DFT results

Q: What does PBEsol give for migration of the Al_Ti–Va_Ti pair in hcp titanium (path: the lowest for long-range travel within one plane) (remark: a rival form or path lies close; this method missed its lab check)?
A: The migration barrier at a hydrostatic volume change of -1.5% is 0.873 eV, the migration barrier at a hydrostatic volume change of +1.5% is 0.849 eV, the migration barrier at -2% biaxial strain in the (001) plane is 0.931 eV, the migration barrier at +2% biaxial strain in the (001) plane is 0.747 eV, the migration barrier at -1% strain under uniaxial stress along [100] in the most favourable orientation is 0.777 eV and the migration barrier at +1% strain under uniaxial stress along [100] in the most favourable orientation is 0.804 eV.

Q: What does r2SCAN on HSE06 geometries give for an Al–vacancy defect pair (Al_Hf–Va_O) in monoclinic hafnia (space group #14) (charge +2, spin 1/2, on the O site with 3 Hf at a mean 2.08 Å, about C1 symmetry, nucleus: Hf with 6 O at 2.02 to 2.18 Å, 2.13 Å from the atom with the most spin) (remark: the isotropic part lacks core polarization)?
A: The isotropic ¹⁷⁷Hf hyperfine coupling a is -23.1 MHz and the axial ¹⁷⁷Hf hyperfine coupling b (A∥ = a + 2b) is -0.78 MHz.

Q: What does TASK give for near-interface V_O, monoclinic ZrO2(001) on amorphous SiO2 (5.9 Å into the monoclinic ZrO2 from interface 1, at a site bonded to 3 Zr) (remark: one site in one model; shallow levels aren't counted)?
A: The stable charge with the Fermi level at the VBM of monoclinic ZrO2 is 2 e and the stable charge with the Fermi level at the CBM of monoclinic ZrO2 is -1 e.

Task: estimate the HSE06 ΔSCF on r2SCAN geometries result for an O atom (of a hydroxyl; neighbours Ga at 1.94 Å (which has 5 O); H at 0.971 Å; 0.97 Å from the defect) at interstitial H (charge -1; as a hydroxyl; nearest metals Ga at 2.6 Å, Ga at 2.6 Å, Ga at 2.8 Å, Ga at 2.9 Å and Ga at 3.1 Å) in amorphous Ga2O3 (remark: a learned potential made the glass; metals trap two of the electrons, and in HSE06 such forms are almost never as stable as charge +1; includes a lasting rearrangement of the glass; without the cell's charged background, about 0.2 eV higher per unit of positive charge).
Answer: core-level O 1s binding-energy shift (relative to its element's mean in the defect-free film) 0.37 eV

Q: What does r2SCAN+rVV10 + SOC give for Ir_W in free-standing monolayer 2H-WSe2 (remark: such values missed their lab check)?
A: The transition level above valence band (+2/+1) is -0.68 eV, the transition level below conduction band (+2/+1) is 2.09 eV, the transition level relative to the vacuum level (+2/+1) is -5.77 eV, the transition level above valence band (+1/0) is 0.31 eV, the transition level below conduction band (+1/0) is 1.10 eV and the transition level relative to the vacuum level (+1/0) is -4.78 eV.

Task: estimate the RPBE//rev-vdW-DF2 result for the (102) facet of iridium monosilicide (space group #62) (outer planes as cut: Si/Ir/Si/Si at depths of 0.0/0.3/0.4/0.7 Å, axes: 5.6 × 3.3 × 6.3 Å) (remark: not checked against measurements).
Answer: surface energy (at mid-range chemical potentials) 2.0 J/m2

Q: What does r2SCAN+rVV10 give for a C atom (bonded to 3 H and Si; one of 6 alike) of intact adsorbed SiMe3(NHSiMe3) on clean α-Al2O3(0001) (coverage 0.73 per nm²)?
A: The bond length C-H is 1.09 Å, the bond length C-Si is 1.85 Å and the height above the adsorbate-free surface's top heavy atom is 2.5 Å.

Q: What does vdW-DF2 give for Ru(EtCp)2 adsorbed on bare NiAl(110) (coverage 1.08 per nm², intact) (remark: the same calculation in r2SCAN+rVV10 missed its lab check)?
A: The adsorption energy (negative if bound) is -0.79 eV.